Simulation summary

Compound  Space group  Case  Functional  Remark  Result
β-gallium sesquioxide  C2/m, monoclinic  Co at the Ga position (Co_Ga), on the Ga site with 6 O neighbours at a mean 2.00 Å, net spin 2 μB at charge 0 and 3 μB at charge -1, in a metastable form at charge 0  r2SCAN  a lower electronic state was found; such barriers missed their lab check, and real ones can be far lower  classical electron capture barrier at charge 0 from the configuration coordinate diagram 0.01 eV; Marcus activation energy for electron capture by the defect in charge state 0 0.01 eV
cubic boron monoarsenide  -  Au at an interstitial site (Auᵢ)  r²SCAN with HSE06 band edges  a lower state may be missing; a charge may not be stable; unreliable, as a larger cell changes the relaxation energy greatly  Franck–Condon relaxation energy on hole trapping by the 0 charge state 0.33 eV; mean energy of the phonons coupled to hole capture by a centre of charge 0 24 meV
corundum (aluminum(III) oxide)  -  Mg-Mg pair (Mg_Al–Mg_Al), charge 0, spin 1, about Ci symmetry, nucleus: Mg with 6 O at 1.90 to 2.25 Å, part of the defect, 2.01 Å from the atom with the most spin, mean of 2 alike  HSE06  -  ²⁵Mg NQCC -7.94 MHz; asymmetry parameter of the electric-field-gradient (EFG) tensor 0.28; spin density integrated over the atom's Voronoi cell 0.003 electrons; net s-electron spin within the atom's projector augmented-wave sphere -0.002 electrons; p-orbital spin population in the atom's PAW sphere -0.001 electrons; d contribution to the site's PAW-sphere spin magnetisation 0.001 electrons
the gas-phase ligand exchange RhF6 + BCl3 → RhClF5 + BCl2F  -  -  r²SCAN-D4//ωB97X-D3(BJ)  not checked against measurements  heat of reaction ΔH at 298 K -90.0 kJ/mol
zinc blende AlN with Ga on 12.5% of the cation sites and Gd on 12.5% of the cation sites  -  stress-free, one quasi-random Al36Ga6Gd6N48 cell  HSE06 on r²SCAN+rVV10 geometries  not checked against measurements; 4f levels left out  valence band offset relative to the wurtzite phase (anion-aligned) -0.06 eV; conduction-band offset relative to the wurtzite phase, aligned at the anions -0.27 eV
regular Hf–O bond, near-interface, HfO₂ on Ge(001)  -  1.8 Å into the amorphous HfO2 from interface 1, the upper (001) face of Ge against HfO2, total charge 0, reaction: among the atoms of Hf-O + H2O, a step that breaks Ge-Ge, O-Hf, O-Hf, Hf-O and O-H and forms Ge-O, Hf-O, Hf-O and O-H  HISS  one path at one site in one model; an end point may not be fully relaxed; not checked against measurements  FS energy referenced to the separated reactants, neutral site and gas-phase H₂O -1.47 eV
W adatom on freestanding 1H-MoS₂ (monolayer) with one Mo atom substituted by Nb  -  at the transition state for passing through  r²SCAN+rVV10  the path crosses beside the opening  energy penalty for distorting the sheet 6.83 eV
gaseous Cu(acac)(NH3)  -  name: (acetylacetonato)(ammine)copper  G0W0@ωB97X-D3(BJ)//ωB97X-D3(BJ)  not checked against measurements  binding energy of occupied level 13, counted from the highest, with levels of like energy grouped 13.8 eV; binding energy of occupied level 14, counted from the highest, with levels of like energy grouped 14.5 eV; binding energy of occupied level 15, counted from the highest, with levels of like energy grouped 15.3 eV; binding energy of occupied level 16, counted from the highest, with levels of like energy grouped 15.5 eV; binding energy of occupied level 17, counted from the highest, with levels of like energy grouped 16.7 eV; binding energy of occupied level 18, counted from the highest, with levels of like energy grouped 18.1 eV
hydroxylated monoclinic HfO2(001), with 7.6 bridging OH per nm²  -  F atom (bonded to Hf of the surface; F-surface Hf 1.97 Å) of reacted NF3 (split into NO (with O from the slab, on O) and 3 × F (on Hf)), coverage 0.95 per nm²  r²SCAN ΔSCF on r²SCAN+rVV10 geometries  its lab check passed, but had no case like this; other products may be lower  F 1s core ionization energy (relative to the vacuum level of the surface with no adsorbate, calibrated using one experimental peak) 688.60 eV
amorphous In-Ga oxide (In:Ga = 2:1)  -  In atom (bonded to 6 O; 3.99 Å from the defect) at interstitial H (charge +1; as a hydroxyl; nearest metals In at 2.3 Å, In at 2.5 Å, In at 2.8 Å, In at 2.8 Å and In at 2.8 Å)  HSE06 on r²SCAN geometries  such values missed their lab check, which had only other elements; a learned potential made the glass  C_Q(¹¹⁵In) 198 MHz
gas-phase protolysis Ti(N(CH3)2)2Cl2 + N2H4 → Ti(N(CH3)2)(NH2NH)Cl2 + HN(CH3)2  -  -  PBE0-D3(BJ)//ωB97X-D3(BJ)  the same calculation in ωB97M-V missed its lab check on activation energies  298 K activation enthalpy for the singlet channel measured from the separated-reactant asymptote 15.2 kJ/mol
a-Ta₂O₅ surface, OH coverage 4.7 nm⁻²  -  reaction O-H* + O-Ta(NtBu)(NEt2)2* → (O)2Ta(NtBu)(NEt2)* + HNEt2 (later ligand exchange; following O-H* + Ta(NtBu)(NEt2)3 → O-Ta(NtBu)(NEt2)2* + HNEt2; the grafted Ta is bonded to one O of the surface), 1.27 nm² cell  HSE06-D3(BJ)//r²SCAN+rVV10  not checked against measurements; may be largely strain; one patch of a glass that a learned potential made; other bonds change too; the starting surface has a lower form  overall reaction energy, products separated 0.35 eV; reaction energy to the adsorbed products, before desorption -0.21 eV; desorption energy of the gaseous product 0.56 eV
additional bismuth atom in the amorphous Ru₇₂B₂₈ matrix  -  relaxed from the largest voids, mean over sites  PBEsol on r²SCAN geometries  not checked against measurements; a learned potential made the glass  solution energy with respect to elemental bulk Bi 2.40 eV
non-crystalline In–Ga–Zn oxide with [In]:[Ga]:[Zn] = 4:1:1  -  In atom (with a share of the trapped electrons; neighbours O at 2.06, 2.18 and 2.20 Å; nearest metal In at 2.79 Å; 2.01 Å from the defect) at an O vacancy (charge 0; the missing O was bonded to 4 In; nearest metals In at 2.0 Å, In at 2.1 Å, In at 2.5 Å, In at 2.7 Å and Ga at 3.4 Å)  r²SCAN ΔSCF  not checked against measurements; a learned potential made the glass  In 3d chemical shift in binding energy, referenced to the average of all In sites in the defect-free film -0.17 eV
lithium and niobium co-doped GaN, hexagonal BN-like polymorph with planarity enforced, 16.7% and 16.7% of cation sites respectively  -  stress-free, one quasi-random Ga32Li8Nb8N48 cell  PBEsol  not checked against measurements; a structure has almost no gap, so the k-mesh may be too coarse  energy relative to the wurtzite-type (B4) structure 149.7 meV per formula unit
the reaction SiHOC(CH3)(CHC(CH3)(O))* → acac* + SiH* on Pt(111)  -  acac: acetylacetonate  optB88-vdW//rev-vdW-DF2  the same calculation in rev-vdW-DF2 missed its lab check  reaction barrier measured from the adsorbed reactant 0.95 eV